First-principles data

the aqueous cleavage of the Si-O bond of Si(OSi(OH)3)2F-OSi(OH)3 (a cluster model of SiO2) by HF (3 additional explicit H₂O, etchant at 1 mol L⁻¹, associative reaction path) was studied in r2SCAN-D4/SMD//B3LYP-D4 (remark: this method missed its lab check), where its Gibbs free energy of association of the separated reactants into the reactant complex at 25 °C equals -1.0 kJ mol⁻¹, its Gibbs free energy difference ΔG at 25 °C of transition state 1 (Si-F formation accompanied by H transfer) with respect to the sum of the isolated reactants equals 46.2 kJ mol⁻¹, its free energy of intermediate 1 (adduct) at 25 °C with respect to the separated reactants equals 29.6 kJ mol⁻¹, its ΔG(separated reactants → TS2) at 25 °C (H transfer) equals 38.3 kJ mol⁻¹, its ΔG of the second intermediate vs. separated reactants (adduct, 25 °C) equals 35.4 kJ mol⁻¹ and its free energy at 25 °C of the third activated complex (cleavage of the Si-O bond) with the separated reactants taken as zero equals 37.6 kJ mol⁻¹.

An O atom (in C6H18HfN3OZn; bonded to Hf and Zn; accepting an H bond from O) of the adsorbed product of the step Zn-O-H* + Hf(NMe2)4 → Zn-O-Hf(NMe2)3* + HNMe2 (earlier: ZnMe2 binds at O-H and loses Me as CH4, then H2O replaces the grafted group's Me with OH, releasing CH4) on α-cristobalite SiO2(101) with 4.9 single silanols per nm² (coverage 0.61 per nm²) was studied in r2SCAN ΔSCF on r2SCAN+rVV10 geometries (remark: its lab check passed, but had no case like this; the product may have lower forms), where its O 1s XPS peak position on a binding-energy scale zeroed at the adsorbate-free surface's vacuum level and calibrated with one measured line equals 535.53 eV, its O 1s CLS relative to the substrate component equals -2.44 eV, its initial-state term of ΔEB(O 1s) relative to the substrate line equals -1.16 eV and its final-state contribution to the O 1s core-level shift relative to the substrate peak equals -1.28 eV.

Within PBE0-D3(BJ)//ωB97X-D3(BJ), the gas-phase dissociative electron attachment e⁻ + SiH2(OMe) → SiH(OMe) + H⁻ (remark: not checked against measurements) is found to have a 0 K thermochemical threshold energy of 1.80 eV.

An O atom (bonded to 4 In at 2.13 to 2.35 Å) in In-Ga-Zn oxide (amorphous, 3:1:1 metal atomic ratio) (no defects, quench #3) was studied in r2SCAN meta-GGA (remark: such values missed their lab check; a learned potential made the glass), where its C_Q(¹⁷O) equals 1.12 MHz and its EFG tensor asymmetry equals 0.89.

the reaction O2* → 2 O* on Ru(0001) precovered with 1.3 chd per nm² (1.59 nm² cell, chd: 1,3-cyclohexadiene) was studied in optB88-vdW//rev-vdW-DF2 (remark: the same calculation in rev-vdW-DF2 missed its lab check on clean surfaces' barriers; the search may have missed a lower arrangement of the layer; any barrier to entering the layer is left out; the saddle is mainly another motion than the bond's breaking), where its ETS − E(gas-phase reactant) equals -2.38 eV.

the gas-phase bond fission of TeOCl yielding TeCl + O was studied in B2GP-PLYP-D3(BJ)//ωB97X-D3(BJ) (remark: not checked against measurements), where its D_0 equals 3.55 eV.

Within PBEsol on r2SCAN geometries, Na migration by the vacancy mechanism in Cu [Fm-3m] (on Cu's site, paired with a vacancy of Cu) (remark: not checked against measurements) is found to have a barrier to long-range 3D migration of 0.83 eV, a highest saddle-point energy for solute jumps, relative to the most stable solute–vacancy pair of 0.10 eV and a vacancy–solute binding energy, positive for attraction of 0.35 eV.

Within r2SCAN meta-GGA, a Zn atom (bonded to 5 O; to 4 O without the defect; 2.62 Å from the defect) at an O vacancy holding two H (charge 0; as two H on metals; the missing O was bonded to 1 Ga and 3 Zn; nearest metals Zn at 2.0 Å, Zn at 2.1 Å, Ga at 2.6 Å, Zn at 2.8 Å and Zn at 3.3 Å) in amorphous In-Ga-Zn oxide (In:Ga:Zn = 1:3:6) (remark: not checked against measurements; a learned potential made the glass; with the core hole its sign may differ) is found to have an initial-state chemical shift of the Zn 1s binding energy from its mean in the defect-free film of 0.14 eV and an initial-state ΔBE(Zn 1s) vs. the same atom without the defect of 0.01 eV.

A Ga atom (neighbours O at 1.86, 1.91, 1.96 and 2.01 Å; H at 1.71 Å; nearest metal Ga at 3.01 Å; 1.71 Å from the defect) at an O vacancy holding one H (charge +1; as H on metal; the missing O was bonded to 2 In and 2 Ga; nearest metals Ga at 1.8 Å, In at 2.1 Å, Ga at 2.3 Å, In at 2.5 Å and In at 3.6 Å) in melt-quenched amorphous InGaZnO4 (quench rate 270 K/ps) was studied in HSE06 on r2SCAN geometries (remark: such values missed their lab check; a learned potential made the glass), where its C_Q (e²qQ/h) of ⁷¹Ga equals 15.5 MHz and its EFG tensor asymmetry equals 0.71.

the Be + C system (two neutral atoms in free space) (lowest state found, head-on (180° c.m. scattering), c.m. energies) was studied in scalar-relativistic CCSD(T) (remark: not checked against measurements), where its r_min at 1000 eV equals 0.1585 Å and its r_min at 3000 eV equals 0.0754 Å.

Within transition-state theory on HSE06-D3(BJ)//r2SCAN+rVV10, the reaction Si-H* + MoCl5 → Si-Cl* + MoHCl4 at a full inhibitor layer of butylphosphonic acid (bound by BuPO3H2 + H* → PC4H10O3* + H2; 5.1 per nm²) on H-passivated Si(100)-2×1 with each dimer atom bonded to one H (1.18 nm² supercell, gas pressure 10 Pa) (remark: not checked against measurements; a surface atom is drawn up, over an unknown barrier; from a constrained structure, not a true saddle; its electronic state is in doubt; other bonds change too; the final products' energy is unknown; with estimated vibrations) is found to have a log10 of the net rate per site in s⁻¹ at 250 °C, ignoring competing reactions of -21.6, a log10 of the net rate per site in s⁻¹ at 400 °C, ignoring competing reactions of -16.9 and a log10 of the net rate per site in s⁻¹ at 550 °C, ignoring competing reactions of -13.9.

Within LAK on r2SCAN geometries, an O atom (bonded to 3 Ga; 3.03 Å from the defect) at an O vacancy (charge 0; the missing O was bonded to 3 Ga; nearest metals Ga at 1.6 Å, Ga at 1.6 Å, Ga at 1.9 Å, Ga at 3.4 Å and Ga at 3.5 Å) in amorphous-phase Ga2O3 (remark: such values missed their lab check; a learned potential made the glass) is found to have a C_Q(¹⁷O) of 4.68 MHz.